Simulation summary

## a parallel bilayer of GaSe sliding from AbbA BccB to AbbA CaaC stacking, at +4% biaxial strain, sites lettered from the bottom, anions in capitals
DFT (LDA) results
remark: not checked against measurements
Frenkel-Kontorova shear soliton energy: 0.746 eV/nm
line energy of a tensile domain wall in the Frenkel-Kontorova model: 1.147 eV/nm
FK-model width of a tensile domain boundary: 5.43 nm

## solid Co(tmeda)(C4H14NSi2)2 (C4H14NSi2 has SMILES C[SiH](C)[N-][SiH](C)C), molecular crystal, space group P21/c, Z = 4 in the primitive cell
rev-vdW-DF2 results
Co-N bond length (avg.): 2.058 angstrom
intermolecular d_min(H···H): 2.19 angstrom
shortest intermolecular carbon–hydrogen contact distance: 2.87 angstrom
shortest intermolecular silicon–hydrogen contact distance: 3.31 angstrom

## aqueous cleavage of the Sn-O bond of Sn(OH)3-OSn(OH)2CH3 (a cluster model of a tin-oxo resist) by HF with H3O⁺, alternative to the lowest reaction path found, bond from metal to entering group formed first, 3 extra explicit waters, c(etchant) = 1 mol/L, etchant fragments already together
ωB97M-V/C-PCM//B3LYP-D4 results
remark: this method missed its lab check; the metal has fewer neighbors than in many solids, so may react far more easily than its film; the metal may hold too few waters; ωB97M-V's barriers on metals are below measured ones; forms with a further bridge, which can be much lower, were left out
Gibbs free energy barrier at 25 °C (largest rise from the reactants or any preceding minimum): 53.9 kJ mol⁻¹

## clean TiN(100), C atom (in C11H10Co2O5; bonded to O and 2 Co) of the adsorbed product of the step CCTBA → CO* + C11H10Co2O5* (CCTBA dissociates at its Co-C bond), areal coverage of 0.86 per square nanometer
RPBE ΔSCF on r²SCAN+rVV10 geometries results
remark: not checked against measurements; the product may have lower forms
core-level C 1s binding-energy shift (relative to C bonded to O and Co in gaseous CCTBA, a mean over 6 such atoms, after adding the adsorbate-free surface's work function): -4.42 eV

## α-cristobalite SiO2(101) with 4.9 single silanols per nm², reaction O-Ni(acac)* + H2O + H2O → O-Ni(OH)* + Hacac + H2O (co-reactant's ligand exchange; following O-H* + Ni(acac)2 → O-Ni(acac)* + Hacac; the grafted Ni is bonded to one O and one OH of the surface), 1.63 nm² cell
ωB97M-V//r²SCAN+rVV10 results
remark: r2SCAN+rVV10 missed its lab check on barriers; no saddle was found
Ea from the adsorbed state: 2.86 eV

## 4H-SiC (P63mc), P–S complex (P_Si–S_C), 4H, q = +1, Cs symmetry
HSE06 at r²SCAN's lattice results
average P–C bond length over 3 bonds to the defect P: 1.806 angstrom

## a single Mo adatom on Cu(100) with Pb in a quarter of its top layer
RPBE results
remark: not checked against measurements; the adatom is metastable, as it's lower once it enters or rearranges the surface; it may sink or react before it hops; functionals disagree on its spin; the added element's arrangement is assumed
energy barrier for the exchange mechanism with a surface atom: 0.005 eV

## HfZrO4 (Pc), N interstitial defect (N_i), total spin moment of 1 μB in the -2 charge state and 0 μB in the -3 charge state
DFT-r2SCAN results
remark: one charge is never the lowest (negative U); the same atoms are lower as another defect; such barriers missed their lab check, and real ones can be far lower
classical electron capture barrier at charge -2 from the configuration coordinate diagram: 0.13 eV
Marcus activation energy for electron capture by the defect in charge state -2: 0.16 eV

## elementary step *C2H2 → *CHC + *H on tetragonal-phase MoSi2(110) with mixed Mo/Si termination
harmonic transition-state theory on rev-vdW-DF2 results
remark: this method missed its lab check on barriers
log10 of the forward rate constant in s⁻¹ at 200 °C: -4.1
log10 of the forward rate constant in s⁻¹ at 300 °C: -1.0
log10 of the forward rate constant in s⁻¹ at 400 °C: 1.2
log10 kb (s⁻¹ per site, unit coverages) at 300 °C: 5.7
log10 of the reaction probability per incident gas molecule at 300 °C: 0.0

## non-crystalline In–Ga–Zn oxide with [In]:[Ga]:[Zn] = 1:3:6, O atom (bonded to 3 Zn; 3.17 Å from the defect) at interstitial H (charge +1; as a hydroxyl; nearest metals Ga at 2.5 Å, Zn at 2.6 Å, In at 3.0 Å, Zn at 3.0 Å and Zn at 3.1 Å)
HSE06 on r²SCAN geometries results
remark: such values missed their lab check; a learned potential made the glass; the sign means little, as η is near 1
¹⁷O QCC (C_Q): 2.08 MHz

## non-crystalline In–Ga–Zn oxide with [In]:[Ga]:[Zn] = 2:1:2, random atom, in the absence of defects
r²SCAN ΔSCF results
remark: not checked against measurements; a learned potential made the glass
mean In 3d core-level binding-energy shift over 14 sites (relative to the In mean in the defect-free film): 0.06 eV
In 3d BE shift vs. the defect-free film's In mean (lowest of 14 sites): -0.40 eV
ΔBE(In 3d) relative to the In mean in the defect-free film (max of 14 sites): 0.46 eV
In 3d ΔBE spread (1σ over 14 sites): 0.24 eV
avg. ΔBE(In 3d) (8 sites bonded to 5 O, vs. mean In BE of the defect-free film): -0.03 eV
avg. ΔBE(In 3d) (4 sites bonded to 6 O, vs. mean In BE of the defect-free film): 0.10 eV

## non-crystalline In–Ga–Zn oxide with [In]:[Ga]:[Zn] = 3:1:1, Zn atom (bonded to 6 O; 3.75 Å from the defect) at interstitial H (charge -1; as H on metal; nearest metals Zn at 1.7 Å, In at 1.8 Å, Zn at 2.8 Å, Ga at 3.1 Å and In at 3.2 Å)
LAK on r²SCAN geometries results
remark: such values missed their lab check; a learned potential made the glass; usually not the lowest form at this charge
⁶⁷Zn NQCC (C_Q): -16.1 MHz

## planar-constrained hexagonal h-GaN with 16.7% of the cations replaced by Zn and 16.7% by Zr, in-plane cell vectors of the wurtzite phase's (0001) plane scaled by -2% biaxial strain, one special quasi-random Ga32Zn8Zr8N48 cell
HSE06 on r²SCAN+rVV10 geometries results
remark: this method missed its lab check
theoretical VBM–CBM gap (counting any defect levels): 2.62 eV

## non-crystalline In–Ga–Zn oxide with [In]:[Ga]:[Zn] = 2:3:1, In atom (bonded to 5 O at 2.06 to 2.22 Å), non-defective cell, melt-quench realization 4
r²SCAN with semicore states results
remark: such values missed their lab check, which had only other elements; a learned potential made the glass; the sign means little, as η is near 1
¹¹⁵In quadrupolar coupling constant C_Q: 154 MHz

## the reaction Si3H8* → SiH3SiH2SiH2* + H* on Ru/Si-terminated CsCl-type RuSi(110) precovered with 2.1 tmm per nm², 0.97 nm² cell, tmm: trimethylenemethane
harmonic transition-state theory on rev-vdW-DF2 results
remark: this method missed its lab check on clean surfaces' barriers; the surface itself rearranges; an adsorbate has partly split
log10 kb (s⁻¹ per site, unit coverages) at 300 °C: -0.1

## rhombohedral LaAlO3 (R-3c), Bi on Al's site, in its lowest form at each charge
DFT-HSE06 results
remark: rough, as the host's stress is far from linear; not checked against measurements
relaxation volume in charge state 0: 31.1 Å^3
slope of the defect formation energy versus biaxial strain in the (001) plane (tensile positive) for charge state 0: -764 meV/%
slope of defect formation energy vs. axial tensile strain, uniaxial stress in the [100] direction, q = 0: -168 meV/%

## diamond cubic Si (Fd-3m), Bi–Zn complex (Bi_Si–Zn_Si), charge 0, spin 1/2, about Cs symmetry, nucleus: Si with 3 Si at 2.33 to 2.34 Å and 1 Zn at 2.44 Å, with the most spin
r²SCAN on HSE06 geometries results
remark: probably depends on the cell's size; the isotropic part lacks core polarization
²⁹Si a_iso: -64.7 MHz
b(²⁹Si) (A∥ = a + 2b): -25.6 MHz

## reaction AlH3(N(CH3)3)* → AlH2(N(CH3)3)* + H* on Al/Ir-terminated IrAl(110) precovered with 6.8 Cl per nm², supercell area of 1.02 nm²
harmonic transition-state theory on rev-vdW-DF2 results
remark: this method missed its lab check on clean surfaces' barriers; the saddle has no imaginary mode on a rigid slab; any barrier to entering the layer is left out; may be too fast, as any rise to the separated fragments isn't counted
log10(sr) at 300 °C, with sr the reactive sticking coefficient without blocking by the layer: 0.0

## hydroxylated monoclinic ZrO2(-111) surface (4.5 bridging OH/nm²), F atom (bonded to Xe, and to Zr of the surface) of intact adsorbed XeF2, areal coverage of 0.75 per square nanometer
HSE06 ΔSCF on r²SCAN+rVV10 geometries results
remark: its lab check passed, but had no case like this; at best metastable, as a reacted form is lower; less sure, as electrons probably drifted into a level that the hole pulls down
F 1s core-level binding energy (CLBE, from the surface's pre-adsorption vacuum level, aligned to one measured peak): 689.97 eV

## non-crystalline In–Ga–Zn oxide with [In]:[Ga]:[Zn] = 1:1:2, In atom (neighbours O at 2.06, 2.09, 2.11, 2.17 and 2.19 Å; nearest metal Ga at 3.17 Å; 4.07 Å from the defect) at an O vacancy with one H 4.0 Å away (charge 0; as H on metal; the missing O was bonded to 2 In and 2 Zn; the metals nearest to the vacant site are Ga at 1.8 Å, In at 2.0 Å, Zn at 2.1 Å, Zn at 2.8 Å and Zn at 3.3 Å)
LAK on r²SCAN geometries results
remark: a learned potential made the glass; this form is never the stable one in HSE06
Ns↑ − Ns↓ in the atom's PAW sphere: 0.002 electrons
spin-up minus spin-down p occupancy of the atom's PAW sphere: 0.001 electrons
atomic d spin population ρd within the PAW radius: 0.000 electrons

## VSi2 (P6222), C40 phase
DFT-PBEsol results
a-axis length: 4.525 angstrom
lattice parameter c: 6.324 angstrom
measured: a = 4.56, c = 6.36 Å (C40)

## F-bearing fluorinated hexagonal La2O3(0001), restructured, after 3.3 HF/nm² have adsorbed, removal of one surface atom as H2O(g), 1.20 nm² supercell
HSE06//r²SCAN+rVV10 results
remark: not checked against measurements; a rebuilt layer, which a real surface needn't reach; an upper bound
removal energy at the easiest site found, with any ligands taken from the surface: 1.12 eV

## bare Ir(111), band of the Si-H stretch of SiH bonded to Cl and two Ir (one mode per cell) at the reacting site before the step SiH2Cl* → SiH2* + Cl* (earlier: SiH2Cl2 dissociates at its bond to Cl), 1.0 nm² cell
r²SCAN+rVV10 results
remark: one H had left the Si atom beforehand, which the equation doesn't show
mean bond distance of the stretching bonds: 1.479 angstrom
Cartesian interatomic force constant along the bond: 17.2 eV/Å²

## wurtzite GaN (P63mc), F on N's site next to Ge on Ga's site, net spin 0 μB at charge +3 and 1 μB at charge +2
DFT-HSE06 results
remark: one charge is never the lowest (negative U); the pair isn't bound at some charges; such energies were too low in their lab check
E_opt (vertical), electron photoionization to the conduction band from charge +2: 3.12 eV
vertical emission energy for radiative hole capture at charge state +2: 0.10 eV